DFT results

Formula  Symmetry  System  Functional  Remark  Result
perovskite CaTiO3 with 3 Y for Ca and 3 Al for Ti in 8 formula units  -  one quasi-random cell, stress-free, space group P1, pseudocubic axes a ≤ b ≤ c  r2SCAN+rVV10  not checked against measurements; the perovskite cell's tilts and polarity may come from its cation order; the cell is polar, so this may be a frozen ferroelectric's response; includes local shifts around the defects  ionic polarization from formal charges 3.2 μC/cm²
diamond cubic silicon  -  S_Si–Al_Si pair, charge 0, spin 1/2, about Cs symmetry, nucleus: Si with 4 Si at 2.35 to 2.36 Å, 3.66 Å from the atom with the most spin  r2SCAN on HSE06 geometries  the isotropic part lacks core polarization  isotropic ²⁹Si hyperfine coupling a -19.8 MHz; axial ²⁹Si hyperfine coupling b (A∥ = a + 2b) -1.30 MHz
interstitially incorporated Cu in amorphous La₂O₃  -  charge +2, mean over cells' lowest sites  r²SCAN  this method missed its lab check; a learned potential made the glass  distance from Cu to its nearest atom 1.80 Å
clean NiSi(010) surface (indexed in Pnma with b as the shortest axis)  -  surface Si atom (bonded to 4 Ni and Si, and to Cl of the adsorbate; 0.1 Å above the adsorbate-free surface's top heavy atom; one of 2 alike) beside intact adsorbed SnCl4, coverage 0.89 per nm²  r2SCAN+rVV10  the thin slab distorts; the surface is metastable, as it has a lower form; partly dissociated, with a bond stretched by over 18%; at best metastable, as a reacted form is lower  shortest bond length Si-Ni 2.25 Å; longest bond length Si-Ni 2.41 Å; bond length Si-Si 2.51 Å; bond length Si-Cl (to the adsorbate) 2.20 Å
amorphous In-Ga-Zn oxide (In:Ga:Zn = 1:3:6)  -  O atom (bonded to 1 In, 1 Ga and 2 Zn; 2.72 Å from the defect) at an O vacancy (charge 0; the missing O was bonded to 1 In, 1 Ga and 2 Zn; nearest metals Ga at 1.7 Å, Zn at 1.7 Å, Zn at 1.9 Å, In at 2.8 Å and Ga at 3.5 Å)  HSE06 on r2SCAN geometries  such values missed their lab check; a learned potential made the glass  quadrupole coupling C_Q of ¹⁷O -2.56 MHz
low-density amorphous InGaZnO₄ (4.75 g/cm³)  -  O atom (bonded to 1 In and 2 Ga; 3.68 Å from the defect) at interstitial H (charge +1; as a hydroxyl; nearest metals Zn at 2.4 Å, Ga at 2.5 Å, Zn at 2.7 Å, Zn at 3.3 Å and Zn at 3.3 Å)  r²SCAN  not checked against measurements; a learned potential made the glass; includes a lasting rearrangement of the glass; without the cell's charged background, about 0.2 eV higher per unit of positive charge; with the core hole its sign may differ  initial-state O 1s binding-energy shift (relative to its element's mean in the defect-free film) 0.25 eV; initial-state O 1s binding-energy shift (relative to the same atom without the defect) 0.10 eV
the reaction CCN* → C2* + N* on Si-terminated tetragonal WSi2(112)  -  -  r2SCAN+rVV10//rev-vdW-DF2  the same calculation in rev-vdW-DF2 missed its lab check; a much lower path may exist  activation barrier from the adsorbed reactant 1.77 eV
α-Ga2O3  R-3c  Cu on Ga's site  r²SCAN  -  Bader charge of the Cu atom (defect charge +2) 1.54 e; Bader charge of the Cu atom (defect charge +1) 1.50 e; Bader charge of the Cu atom (defect charge 0) 1.47 e; Bader charge of the Cu atom (defect charge -1) 1.24 e; Bader charge of the Cu atom (defect charge -2) 0.71 e
HfO₂/SiO₂/Si(001)  -  mean line of the regular Si atoms inside the Si in a stack  PBEsol on HSE06 geometries  one small model of the interface; the frozen core made Si's shifts 12% too large in test molecules  standard deviation over atoms of the initial-state Si 2p shift 0.07 eV
interstitial O near the interface of amorphous Al2O3 on amorphous InGaZn4O7  -  0.6 Å into the amorphous InGaZn4O7 from interface 2, bonded to 1 In + 1 O + 1 Zn at charge 0, bonded to 1 Al + 2 In + 1 Zn at charge -2  HSE  one site in one model  net spin moment (charge state -1) 1 μB; length of the O atom's shortest bond, to Al (charge state -1) 1.892 Å; intrinsic atomic orbital (IAO) charge of the O atom (charge state -1) -0.85 e; largest Hirshfeld spin of one atom, on O (charge state -1) 0.62 μB
gaseous TaCl5(NCMe)  -  name: (acetonitrile)pentachlorotantalum  binary-encounter-Bethe (BEB) theory on Hartree-Fock orbitals with an ωB97M-V threshold  not checked against measurements; its ionization threshold is unsure; Hartree-Fock's electronic state may differ from DFT's  electron-impact ionization rate coefficient (Maxwellian electrons, kT = 2 eV) 3.8e-16 m³/s; electron-impact ionization rate coefficient (Maxwellian electrons, kT = 3 eV) 3.9e-15 m³/s; electron-impact ionization rate coefficient (Maxwellian electrons, kT = 5 eV) 2.9e-14 m³/s; electron-impact ionization rate coefficient (Maxwellian electrons, kT = 10 eV) 1.6e-13 m³/s
Cu  Fm-3m  interstitial Cu at the 1/2⟨110⟩ edge dislocation, Burgers vector 1/2⟨110⟩, line along ⟨112⟩, glide plane (111), one defect per 8.7 Å of line  GGA-PBEsol  the same calculation in r2SCAN missed its lab check; may not be converged with the cell's size  binding energy to the dislocation (positive if they attract) 1.89 eV
the gas-phase reaction Mg(iBu)Cl → MgCl + iBu  -  -  ωB97M(2)//PBE0-D3(BJ)  not checked against measurements  bond dissociation enthalpy at 298 K 245.6 kJ/mol
β-phase Si₃N₄ (0001) surface with areal densities of 6.0 NH₂/nm² and 6.0 NH/nm²  -  band of the N-N stretch of NH2 bonded to N (mixed with the skeletal bend at Mo bonded to four F and two N; one mode per cell) at the reacting site after the step N-MoF5* + N2H4 → N-MoF4(NHNH2)* + HF (earlier: MoF6 binds at N-H and loses F as HF; one surface proton had also moved), 1.5 nm² cell  GGA-PBEsol  not checked against measurements; the product may have lower forms; rough, from few k-points  infrared intensity (per cell, summed over both in-plane directions) 14 km/mol
P-4m2 phase of Si₃Ge with indium substituted for 2.08% of its silicon atoms (7.5×10²⁰ dopants per cm³)  -  ordered alloy, periodic array of neutral dopants, site beside 2 Si and 2 Ge, at the undoped r2SCAN lattice, site symmetry mm2, no spin-orbit coupling  HSE06 on r2SCAN geometries  this method missed its lab check; another form is close in energy, and other methods may prefer it  calculated change in the band gap on doping (between the host-like band edges) -0.157 eV
the gas-phase ligand exchange MoOCl4 + AlI3 → MoOCl3I + AlClI2  -  -  r2SCAN-D4//ωB97X-D3(BJ)  not checked against measurements  reaction enthalpy at 298 K -9.3 kJ/mol